Calculated properties

According to RPBE//r2SCAN+rVV10, the reaction PH2* + H* → PH* + H2(g) (elimination from an adsorbed fragment; the group's H leaves with the other site's H) at the two atoms of one dimer (Ge-PH2 and Ge-H) on hydrogen-passivated (2×1) reconstruction of the silicon (001) surface, outside the reaction site (2.36 nm² surface cell) (remark: not checked against measurements; a spin crossing wasn't calculated) has an activation energy of 1.91 eV and a max(Ej − Ei) over all states i and later states j of the reaction path, including the desorbed state of 1.91 eV.
At the r2SCAN+rVV10 level, the etch step (*O)2SiF2 + CHF3(g) → (*O)SiF3 + *OCHF2 (CHF3 breaking the Si-O back bond) on non-crystalline SiO2 bearing 4.1 fluorine atoms per nm² (1.45 nm² slab cell, reaction at the Si with starting bonds of 1.56 and 1.58 Å to F and 1.60 and 1.61 Å to O, of which the 1.61 Å one is cleaved) (remark: this method missed its lab check on barriers; one patch of a glass that a learned potential made; one site of one small amorphous model; the surface is metastable, as it has a lower form) shows an activation energy Ea with respect to the adsorbed reactant state of 2.54 eV, a saddle-point energy relative to the separated-reactant asymptote of 2.16 eV, an Ea,rev of 2.33 eV and an overall energy barrier (largest rise from any state to a later one) of 2.54 eV.
According to ωB97M-V//r2SCAN+rVV10, the reaction O-H* + MoOF4 → O-MoF4(OH)* on hydroxylated (-111) surface of monoclinic ZrO2, with 4.5 bridging OH groups per nm² (1.33 nm² supercell) (remark: r2SCAN+rVV10 missed its lab check on barriers; includes a rearrangement of the surface; other bonds change too) has a reaction barrier from the adsorbed state of 1.83 eV.
At the ωB97M-V//r2SCAN+rVV10 level, the reaction Si-H* + HfCp(OMe)3 → Si-Hf(C5H5)(OMe)2* + MeOH (HfCp(OMe)3 = (cyclopentadienyl)trimethoxohafnium) on silicon (100) surface, 2×1 dimer reconstruction, with one hydrogen atom on each dimer atom (1.18 nm² supercell) (remark: r2SCAN+rVV10 missed its lab check on barriers) shows a reaction barrier from the adsorbed state of 1.27 eV and a ΔE‡ relative to the separated reactants of 0.60 eV.
At the rev-vdW-DF2//r2SCAN+rVV10 level, the reaction N-H* + SiCl4 → N-SiCl3* + HCl (first ligand exchange) on β-Si3N4(0001) with 6.0 surface NH2 and 6.0 surface NH species per square nanometre (1.50 nm² surface cell) (remark: r2SCAN+rVV10 missed its lab check on barriers; a lower path may exist) shows an energy barrier measured from the adsorbed state of 0.21 eV, a ΔETS with reactants at infinite separation as reference of -0.15 eV, an Ea,rev (from an intermediate) of 0.08 eV and a max(Ej − Ei) over all states i and later states j of the reaction path, including the desorbed state of 0.21 eV.
According to r2SCAN+rVV10, the reaction Mo(CO)6 → Mo(CO)6* (between the inhibitors) at a full inhibitor layer of butylamine (bound by BuNH2 → C4H10N* + ½ H2; 5.9 per nm²), less one molecule per cell, on bare Mo(110) surface (1.54 nm² supercell) (remark: not checked against measurements; its electronic state is in doubt; the top may be a constrained point on the way into the layer) has a reaction barrier from the adsorbed state of 1.58 eV.
At the RPBE//r2SCAN+rVV10 level, the reaction Si2H6(g) → Si2H5* + H* (dissociative adsorption) at the two atoms of one dimer (bare Si and bare Si) on Si0.25Ge0.75(001)-(2×1), clean surface (2.51 nm² surface cell) (remark: r2SCAN+rVV10 missed its lab check on barriers; one random arrangement of the alloy) shows an energy barrier measured from the adsorbed state of 0.18 eV, a ΔETS with reactants at infinite separation as reference of 0.30 eV, an Ea,rev of 1.83 eV and an overall energy barrier (largest rise from any state to a later one) of 0.30 eV.
According to ωB97M-V//r2SCAN+rVV10, the reaction CH3* + H* → CH4(g) (recombinative desorption) at two bonded surface atoms (Ga-CH3 and As-H) on GaAs (110) surface, otherwise clean (1.35 nm² surface cell) (remark: r2SCAN+rVV10 missed its lab check on barriers; a higher saddle may lie on the way) has an activation energy of 1.81 eV and a reverse barrier from the adsorbed products of 2.12 eV.
According to r2SCAN+rVV10, the reaction C2H5O* + H2O → EtOH + OH* at a full inhibitor layer of ethanol (bound by EtOH + OH* → C2H5O* + H2O; 4.1 per nm²) on amorphous TiO2 film surface with an areal OH density of 4.1/nm² (1.46 nm² supercell) (remark: this method missed its lab check on layers' densities and losses; one patch of a glass that a learned potential made) has a reaction barrier from the adsorbed state of 0.80 eV, a ΔE‡ relative to the separated reactants of -0.07 eV, a ΔE_rxn (separated reactants → adsorbed products) of -0.40 eV, an energy of the separated products relative to the separated reactants of 0.34 eV and a byproduct desorption energy, E_des of 0.74 eV.
At the RPBE//r2SCAN+rVV10 level, the reaction CCTBA → Co2(CO)6* + C6H10* (CCTBA = dicobalt hexacarbonyl tert-butylacetylene) on bare Ru(0001) surface (1.01 nm² supercell) (remark: r2SCAN+rVV10 missed its lab check on barriers; a higher saddle may lie on the way; crowded by its periodic images; the adsorbed molecule has a nearly broken bond; the saddle covers only part of the step; the saddle may be that of another motion) shows a reaction barrier from the adsorbed state of 0.87 eV.
According to optB88-vdW//r2SCAN+rVV10, the reaction EtI → I* + C2H5* (EtI = iodoethane) on amorphous HfO2 with 6.7 OH per nm² (1.19 nm² cell) (remark: r2SCAN+rVV10 missed its lab check on barriers; one patch of a glass that a learned potential made) has a reaction barrier from the adsorbed state of 1.11 eV and a ΔE‡ relative to the separated reactants of 0.22 eV.
At the ωB97M-V//r2SCAN+rVV10 with a CCSD(T) cluster correction level, the reaction BH2* → BH* + H* (decomposition of an adsorbed fragment; the group's H moves to a surface Si atom that is two bonds from its site) at two neighbouring top atoms (Si-BH2 and bare Si) on otherwise H-saturated 4H-SiC(0001) (0.98 nm² surface cell) (remark: r2SCAN+rVV10 missed its lab check on barriers) shows an activation energy of 0.71 eV and an Ea,rev of 0.30 eV.
At the rev-vdW-DF2//r2SCAN+rVV10 level, the reaction O-AlMe2* + H2O → O-AlMe(OH)* + CH4 (co-reactant's ligand exchange; following O-H* + AlMe3 → O-AlMe2* + CH4; the grafted Al is bonded to one O and one OH of the surface) on OH-terminated α-Al2O3(0001) with a bridging-OH coverage of 15.3 per nm² (1.37 nm² surface cell) (remark: r2SCAN+rVV10 missed its lab check on barriers) shows an energy barrier measured from the adsorbed state of 0.58 eV, a ΔETS with reactants at infinite separation as reference of -0.08 eV and a reverse barrier from the adsorbed products of 1.61 eV.
At the r2SCAN+rVV10 level, the etch step (*Ge)3GeH + H2O(g) → (*Ge)3Ge(OH) + H2(g) (H2O replacing H) on Ge(111), with one H on each top Ge atom (1.25 nm² cell) (remark: this method missed its lab check on barriers) shows an activation energy Ea with respect to the adsorbed reactant state of 1.72 eV, a saddle-point energy relative to the separated-reactant asymptote of 1.59 eV, a reverse barrier from the adsorbed products of 1.66 eV and a max(E_later − E_earlier) over all pairs of states on the reaction pathway, desorption included of 1.72 eV.
According to r2SCAN+rVV10, the reaction La-O + H2O → La-OH + H-O of one molecule with one La-O bond in LaAlO3 glass (bond with the minimum transition-state energy among those sampled) (remark: barely checked against measurements; a learned potential made the glass; probably about 0.2 eV too low, to judge by coupled cluster on molecules; the search is unsure in glasses with a metal; the molecule may have easier ways to react; the attacked bond doesn't fully break) has a barrier height from the molecule's lowest-energy configuration adjacent to the bond of 0.04 eV.
At the HSE06-D3(BJ)//r2SCAN+rVV10 level, the reaction N-H* + SiH3Cl → N-SiH3* + HCl on amorphous Si2N2O slab bearing NH2 (1.7 nm⁻²), OH (3.4 nm⁻²) and NH (3.4 nm⁻²) (1.18 nm² supercell) (remark: r2SCAN+rVV10 missed its lab check on barriers; its edge-sharing tetrahedra may be unusually reactive; one patch of a glass that a learned potential made; the saddle may be that of another motion; the slab has a lower form) shows a reaction barrier from the adsorbed state of 0.61 eV and a ΔE‡ relative to the separated reactants of 0.09 eV.